Calculated properties

gaseous AlMe2(SH), name: dimethyl(sulfanyl)aluminium; G0W0@ωB97X-D3(BJ)//ωB97X-D3(BJ); binding energy of occupied level 1, counted from the highest, with levels of like energy grouped 9.9 eV
gaseous Ti(NMe2)2(OH)2, name: bis(dimethylamido)dihydroxotitanium; G0W0@ωB97X-D3(BJ)//ωB97X-D3(BJ) (remark: not checked against measurements); binding energy of occupied level 1, counted from the highest, with levels of like energy grouped 8.3 eV; binding energy of occupied level 2, counted from the highest, with levels of like energy grouped 8.5 eV; binding energy of occupied level 3, counted from the highest, with levels of like energy grouped 10.9 eV; binding energy of occupied level 4, counted from the highest, with levels of like energy grouped 11.1 eV; binding energy of occupied level 5, counted from the highest, with levels of like energy grouped 11.2 eV; binding energy of occupied level 6, counted from the highest, with levels of like energy grouped 11.7 eV
gaseous YCl2(NCO), name: dichloro(isocyanato)yttrium; G0W0@ωB97X-D3(BJ)//ωB97X-D3(BJ) (remark: not checked against measurements); binding energy of occupied level 1, counted from the highest, with levels of like energy grouped 11.2 eV; binding energy of occupied level 2, counted from the highest, with levels of like energy grouped 11.9 eV; binding energy of occupied level 3, counted from the highest, with levels of like energy grouped 12.1 eV; binding energy of occupied level 4, counted from the highest, with levels of like energy grouped 12.5 eV; binding energy of occupied level 5, counted from the highest, with levels of like energy grouped 12.8 eV; binding energy of occupied level 6, counted from the highest, with levels of like energy grouped 15.8 eV
gaseous GeFI3, name: fluorotriiodogermane; G0W0@ωB97X-D3(BJ)//ωB97X-D3(BJ); binding energy of occupied level 1, counted from the highest, with levels of like energy grouped 10.0 eV; binding energy of occupied level 2, counted from the highest, with levels of like energy grouped 10.2 eV; binding energy of occupied level 3, counted from the highest, with levels of like energy grouped 10.6 eV; binding energy of occupied level 4, counted from the highest, with levels of like energy grouped 10.9 eV; binding energy of occupied level 5, counted from the highest, with levels of like energy grouped 12.3 eV; binding energy of occupied level 6, counted from the highest, with levels of like energy grouped 14.9 eV
gaseous VCl3(SMe), name: trichloro(methanethiolato)vanadium; G0W0@ωB97X-D3(BJ)//ωB97X-D3(BJ) (remark: not checked against measurements); binding energy of occupied level 1, counted from the highest, with levels of like energy grouped 9.5 eV; binding energy of occupied level 2, counted from the highest, with levels of like energy grouped 10.0 eV; binding energy of occupied level 3, counted from the highest, with levels of like energy grouped 10.2 eV; binding energy of occupied level 4, counted from the highest, with levels of like energy grouped 11.3 eV; binding energy of occupied level 5, counted from the highest, with levels of like energy grouped 11.5 eV; binding energy of occupied level 6, counted from the highest, with levels of like energy grouped 12.0 eV
gaseous RhO, name: rhodium monoxide; G0W0@ωB97X-D3(BJ)//ωB97X-D3(BJ) (remark: not checked against measurements); binding energy of occupied level 1, counted from the highest, with levels of like energy grouped 8.5 eV; binding energy of occupied level 2, counted from the highest, with levels of like energy grouped 8.7 eV; binding energy of occupied level 3, counted from the highest, with levels of like energy grouped 9.4 eV; binding energy of occupied level 4, counted from the highest, with levels of like energy grouped 10.0 eV; binding energy of occupied level 5, counted from the highest, with levels of like energy grouped 11.3 eV; binding energy of occupied level 6, counted from the highest, with levels of like energy grouped 12.5 eV
gaseous Mo(C2Me2)(CO)5, name: (2-butyne)pentacarbonylmolybdenum; G0W0@ωB97X-D3(BJ)//ωB97X-D3(BJ) (remark: not checked against measurements); binding energy of occupied level 1, counted from the highest, with levels of like energy grouped 7.4 eV; binding energy of occupied level 2, counted from the highest, with levels of like energy grouped 7.9 eV; binding energy of occupied level 3, counted from the highest, with levels of like energy grouped 10.8 eV; binding energy of occupied level 4, counted from the highest, with levels of like energy grouped 13.4 eV; binding energy of occupied level 5, counted from the highest, with levels of like energy grouped 14.1 eV; binding energy of occupied level 6, counted from the highest, with levels of like energy grouped 14.9 eV
gaseous GeFCl, name: chlorofluorogermylene; G0W0@ωB97X-D3(BJ)//ωB97X-D3(BJ); binding energy of occupied level 1, counted from the highest, with levels of like energy grouped 11.1 eV; binding energy of occupied level 2, counted from the highest, with levels of like energy grouped 12.1 eV; binding energy of occupied level 3, counted from the highest, with levels of like energy grouped 12.2 eV; binding energy of occupied level 4, counted from the highest, with levels of like energy grouped 14.6 eV; binding energy of occupied level 5, counted from the highest, with levels of like energy grouped 15.0 eV; binding energy of occupied level 6, counted from the highest, with levels of like energy grouped 15.2 eV